{"formula": "a-Ga-Zn-O (cation ratio Ga:Zn = 5:1)", "case": "O atom (bonded to 3 Ga at 1.86 to 1.87 Å), defect-free, quenched sample 8", "xc": "LAK on r2SCAN geometries", "remark": "such values missed their lab check; a learned potential made the glass", "quadrupole coupling C_Q of ¹⁷O [MHz]": 4.73}
{"formula": "a-In-Zn-O (cation ratio In:Zn = 1:2)", "case": "O atom (bonded to 1 In and 3 Zn; 3.11 Å from the defect) at an O vacancy holding one H (charge +1; as H on metal; the missing O was bonded to 3 Zn; nearest metals Zn at 1.7 Å, Zn at 1.8 Å, Zn at 2.7 Å, Zn at 2.9 Å and Zn at 3.2 Å)", "xc": "HSE06 on r2SCAN geometries", "remark": "such values missed their lab check; a learned potential made the glass", "quadrupole coupling C_Q of ¹⁷O [MHz]": 1.37}
{"formula": "a-Ga-Zn-O (cation ratio Ga:Zn = 1:1)", "case": "O atom (bonded to 1 Ga and 2 Zn; 3.44 Å from the defect) at an O vacancy with one H 3.9 Å away (charge -1; as H on metal; the missing O was bonded to 3 Ga; the metals nearest to the vacant site are Ga at 1.3 Å, Ga at 1.5 Å, Zn at 1.8 Å, Zn at 3.2 Å and Zn at 3.3 Å)", "xc": "DFT-r2SCAN", "remark": "such values missed their lab check; a learned potential made the glass; metals trap two of the electrons", "quadrupole coupling C_Q of ¹⁷O [MHz]": 5.06, "field-gradient asymmetry η": 0.58}
{"formula": "amorphous Ga-Zn oxide (Ga:Zn = 2:1)", "case": "O atom (bonded to 2 Ga and 1 Zn at 1.83 to 1.89 Å), defect-free, quenched sample 5", "xc": "LAK on r2SCAN geometries", "remark": "such values missed their lab check; a learned potential made the glass", "quadrupole coupling C_Q of ¹⁷O [MHz]": 5.56}